compound; symmetry; functional; result
LaAu6Al4; P-6m2; r2SCAN; "absorptive part of the interband relative permittivity at 3 eV 13; absorptive part of the interband relative permittivity at 5 eV 6.1"
Zr2Co; Cmcm; r2SCAN; "absorptive part of the interband relative permittivity at 3 eV 19; absorptive part of the interband relative permittivity at 5 eV 9.5"
monoclinic Zr6C5; C2/m, No. 12; r2SCAN; "absorptive part of the interband relative permittivity at 0.5 eV 21; absorptive part of the interband relative permittivity at 0.75 eV 22; absorptive part of the interband relative permittivity at 1 eV 20; absorptive part of the interband relative permittivity at 1.25 eV 14; absorptive part of the interband relative permittivity at 1.5 eV 12; absorptive part of the interband relative permittivity at 2 eV 15"
Ca3Pd2Ag; P4/mmm; r2SCAN; "absorptive part of the interband relative permittivity at 0.5 eV 20; absorptive part of the interband relative permittivity at 0.75 eV 28; absorptive part of the interband relative permittivity at 1 eV 50; absorptive part of the interband relative permittivity at 1.25 eV 38; absorptive part of the interband relative permittivity at 1.5 eV 16; absorptive part of the interband relative permittivity at 2 eV 5.9"